{"formula": "gas-phase reaction GaHMe2 → GaMe2 + H", "xc": "a collision-limit estimate on PBE0-D3(BJ)", "remark": "not checked against measurements", "upper-limit estimate of log10(k∞ / s⁻¹) at T = 200 °C": -19.1, "upper-limit estimate of log10(k∞ / s⁻¹) at T = 300 °C": -12.8, "upper-limit estimate of log10(k∞ / s⁻¹) at T = 400 °C": -8.4}
{"formula": "gas-phase reaction HfBr(OMe)3 → Hf(OMe)3 + Br", "xc": "a collision-limit estimate on ωB97M(2)//PBE0-D3(BJ)", "remark": "not checked against measurements", "upper-limit estimate of log10(k∞ / s⁻¹) at T = 200 °C": -31.3, "upper-limit estimate of log10(k∞ / s⁻¹) at T = 300 °C": -22.5, "upper-limit estimate of log10(k∞ / s⁻¹) at T = 400 °C": -16.4}
{"formula": "gas-phase reaction RhCp(CO)(PH3) → RhCp(PH3) + CO", "xc": "a collision-limit estimate on PBE0-D3(BJ)", "remark": "not checked against measurements; a species has a lower, rearranged form", "upper-limit estimate of log10(k∞ / s⁻¹) at T = 200 °C": -8.4, "upper-limit estimate of log10(k∞ / s⁻¹) at T = 300 °C": -3.7, "upper-limit estimate of log10(k∞ / s⁻¹) at T = 400 °C": -0.4}
{"formula": "gas-phase reaction InH3 → InH2 + H", "xc": "a collision-limit estimate on ωB97M(2)//PBE0-D3(BJ)", "remark": "not checked against measurements", "upper-limit estimate of log10(k∞ / s⁻¹) at T = 200 °C": -16.4, "upper-limit estimate of log10(k∞ / s⁻¹) at T = 300 °C": -10.6, "upper-limit estimate of log10(k∞ / s⁻¹) at T = 400 °C": -6.5}
{"formula": "gas-phase reaction AsCl2(OH) → AsCl2 + OH", "xc": "a collision-limit estimate on CCSD(T)//PBE0-D3(BJ)", "remark": "not checked against measurements", "upper-limit estimate of log10(k∞ / s⁻¹) at T = 200 °C": -20.7, "upper-limit estimate of log10(k∞ / s⁻¹) at T = 300 °C": -14.0, "upper-limit estimate of log10(k∞ / s⁻¹) at T = 400 °C": -9.3}
{"formula": "gas-phase reaction HfF4(PMe3) → HfF4 + PMe3", "xc": "a collision-limit estimate on PBE0-D3(BJ)", "remark": "not checked against measurements", "upper-limit estimate of log10(k∞ / s⁻¹) at T = 200 °C": 7.7, "upper-limit estimate of log10(k∞ / s⁻¹) at T = 300 °C": 9.4, "upper-limit estimate of log10(k∞ / s⁻¹) at T = 400 °C": 10.7}
{"formula": "gas-phase reaction SiH3(SMe) → SiH3 + SMe", "xc": "a collision-limit estimate on ωB97M-V//PBE0-D3(BJ)", "remark": "not checked against measurements", "upper-limit estimate of log10(k∞ / s⁻¹) at T = 200 °C": -21.1, "upper-limit estimate of log10(k∞ / s⁻¹) at T = 300 °C": -14.3, "upper-limit estimate of log10(k∞ / s⁻¹) at T = 400 °C": -9.6}
{"formula": "the gas-phase reaction Cr(acnac)3 → Cr(acnac)2 + acnac", "case": "acnac: 4-methylamino-3-penten-2-onato", "xc": "a collision-limit estimate on PBE0-D3(BJ)", "remark": "not checked against measurements", "upper-limit estimate of log10(k∞ / s⁻¹) at T = 200 °C": -9.3, "upper-limit estimate of log10(k∞ / s⁻¹) at T = 300 °C": -3.8, "upper-limit estimate of log10(k∞ / s⁻¹) at T = 400 °C": 0.0}
{"formula": "gas-phase reaction Hf(MeCp)Et3 → Hf(MeCp)Et2 + Et", "xc": "a collision-limit estimate on ωB97M-V//PBE0-D3(BJ)", "remark": "not checked against measurements", "upper-limit estimate of log10(k∞ / s⁻¹) at T = 200 °C": -14.4, "upper-limit estimate of log10(k∞ / s⁻¹) at T = 300 °C": -8.4, "upper-limit estimate of log10(k∞ / s⁻¹) at T = 400 °C": -4.2}
{"formula": "gas-phase reaction Si(NMe2)4 → Si(NMe2)3 + NMe2", "xc": "a collision-limit estimate on r²SCAN-D4//PBE0-D3(BJ)", "remark": "not checked against measurements", "upper-limit estimate of log10(k∞ / s⁻¹) at T = 200 °C": -19.5, "upper-limit estimate of log10(k∞ / s⁻¹) at T = 300 °C": -12.4, "upper-limit estimate of log10(k∞ / s⁻¹) at T = 400 °C": -7.4}
{"formula": "gas-phase reaction La(iPr-amd)3 → La(iPr-amd)2 + iPr-amd", "case": "iPr-amd: N,N'-diisopropylacetamidinato", "xc": "a collision-limit estimate on r²SCAN-D4//PBE0-D3(BJ)", "remark": "not checked against measurements; the functionals disagree widely", "upper-limit estimate of log10(k∞ / s⁻¹) at T = 200 °C": -26.9, "upper-limit estimate of log10(k∞ / s⁻¹) at T = 300 °C": -18.3, "upper-limit estimate of log10(k∞ / s⁻¹) at T = 400 °C": -12.3}
{"formula": "gas-phase reaction AlMe2(OSiH3) → AlMe2 + OSiH3", "xc": "a collision-limit estimate on r²SCAN-D4//PBE0-D3(BJ)", "remark": "not checked against measurements", "upper-limit estimate of log10(k∞ / s⁻¹) at T = 200 °C": -43.0, "upper-limit estimate of log10(k∞ / s⁻¹) at T = 300 °C": -32.4, "upper-limit estimate of log10(k∞ / s⁻¹) at T = 400 °C": -25.0}
{"formula": "gas-phase reaction BCl2(SH) → BCl2 + SH", "xc": "a collision-limit estimate on ωB97M-V//PBE0-D3(BJ)", "remark": "not checked against measurements", "upper-limit estimate of log10(k∞ / s⁻¹) at T = 200 °C": -31.1, "upper-limit estimate of log10(k∞ / s⁻¹) at T = 300 °C": -22.6, "upper-limit estimate of log10(k∞ / s⁻¹) at T = 400 °C": -16.6}
{"formula": "gas-phase reaction Ti(NMe2)2(OH)2 → Ti(NMe2)2(OH) + OH", "xc": "a collision-limit estimate on ωB97M-V//PBE0-D3(BJ)", "remark": "not checked against measurements", "upper-limit estimate of log10(k∞ / s⁻¹) at T = 200 °C": -31.9, "upper-limit estimate of log10(k∞ / s⁻¹) at T = 300 °C": -23.2, "upper-limit estimate of log10(k∞ / s⁻¹) at T = 400 °C": -17.1}
{"formula": "gas-phase reaction NbF2 → NbF + F", "xc": "a collision-limit estimate on ωB97M-V//PBE0-D3(BJ)", "remark": "not checked against measurements", "upper-limit estimate of log10(k∞ / s⁻¹) at T = 200 °C": -54.4, "upper-limit estimate of log10(k∞ / s⁻¹) at T = 300 °C": -42.0, "upper-limit estimate of log10(k∞ / s⁻¹) at T = 400 °C": -33.3}
{"formula": "the gas-phase reaction In(SiMe3)3 → In(SiMe3)2 + SiMe3", "xc": "a collision-limit estimate on ωB97M(2)//PBE0-D3(BJ)", "remark": "not checked against measurements", "upper-limit estimate of log10(k∞ / s⁻¹) at T = 200 °C": -8.9, "upper-limit estimate of log10(k∞ / s⁻¹) at T = 300 °C": -3.9, "upper-limit estimate of log10(k∞ / s⁻¹) at T = 400 °C": -0.4}
{"formula": "gas-phase reaction ScCp2Cl → ScCp2 + Cl", "xc": "a collision-limit estimate on CCSD(T)//PBE0-D3(BJ)", "remark": "not checked against measurements", "upper-limit estimate of log10(k∞ / s⁻¹) at T = 200 °C": -37.3, "upper-limit estimate of log10(k∞ / s⁻¹) at T = 300 °C": -27.9, "upper-limit estimate of log10(k∞ / s⁻¹) at T = 400 °C": -21.2}
{"formula": "gas-phase reaction TaCl5(PH3) → TaCl5 + PH3", "xc": "a collision-limit estimate on r²SCAN-D4//PBE0-D3(BJ)", "remark": "not checked against measurements", "upper-limit estimate of log10(k∞ / s⁻¹) at T = 200 °C": 11.1, "upper-limit estimate of log10(k∞ / s⁻¹) at T = 300 °C": 12.2, "upper-limit estimate of log10(k∞ / s⁻¹) at T = 400 °C": 13.0}
{"formula": "gas-phase reaction Fe(CO)4(PMe3) → Fe(CO)4 + PMe3", "xc": "a collision-limit estimate on PBE0-D3(BJ)", "remark": "not checked against measurements; a ground state's spin is unsure", "upper-limit estimate of log10(k∞ / s⁻¹) at T = 200 °C": -1.8, "upper-limit estimate of log10(k∞ / s⁻¹) at T = 300 °C": 2.1, "upper-limit estimate of log10(k∞ / s⁻¹) at T = 400 °C": 4.9}
{"formula": "gas-phase reaction WCl4 → WCl3 + Cl", "xc": "a collision-limit estimate on CCSD(T)//PBE0-D3(BJ)", "remark": "not checked against measurements", "upper-limit estimate of log10(k∞ / s⁻¹) at T = 200 °C": -22.4, "upper-limit estimate of log10(k∞ / s⁻¹) at T = 300 °C": -15.5, "upper-limit estimate of log10(k∞ / s⁻¹) at T = 400 °C": -10.6}
{"formula": "the gas-phase reaction IrCp(CO)(SMe2) → IrCp(CO) + Me2S", "xc": "a collision-limit estimate on PBE0-D3(BJ)", "remark": "not checked against measurements; a ground state's spin is unsure", "upper-limit estimate of log10(k∞ / s⁻¹) at T = 200 °C": -3.4, "upper-limit estimate of log10(k∞ / s⁻¹) at T = 300 °C": 0.7, "upper-limit estimate of log10(k∞ / s⁻¹) at T = 400 °C": 3.5}
{"formula": "gas-phase reaction Ti(OtBu)4 → Ti(OtBu)3 + OtBu", "xc": "a collision-limit estimate on PBE0-D3(BJ)", "remark": "not checked against measurements", "upper-limit estimate of log10(k∞ / s⁻¹) at T = 200 °C": -21.4, "upper-limit estimate of log10(k∞ / s⁻¹) at T = 300 °C": -13.7, "upper-limit estimate of log10(k∞ / s⁻¹) at T = 400 °C": -8.3}
{"formula": "gas-phase reaction TeCl(hmds) → TeCl + hmds", "case": "hmds: bis(trimethylsilyl)amido", "xc": "a collision-limit estimate on PBE0-D3(BJ)", "remark": "not checked against measurements; spin-orbit coupling is treated only roughly", "upper-limit estimate of log10(k∞ / s⁻¹) at T = 200 °C": -8.1, "upper-limit estimate of log10(k∞ / s⁻¹) at T = 300 °C": -3.3, "upper-limit estimate of log10(k∞ / s⁻¹) at T = 400 °C": 0.1}
{"formula": "gas-phase reaction SiCl3(O2CH) → SiCl3 + O2CH", "xc": "a collision-limit estimate on PBE0-D3(BJ)", "remark": "not checked against measurements", "upper-limit estimate of log10(k∞ / s⁻¹) at T = 200 °C": -30.6, "upper-limit estimate of log10(k∞ / s⁻¹) at T = 300 °C": -21.9, "upper-limit estimate of log10(k∞ / s⁻¹) at T = 400 °C": -15.8}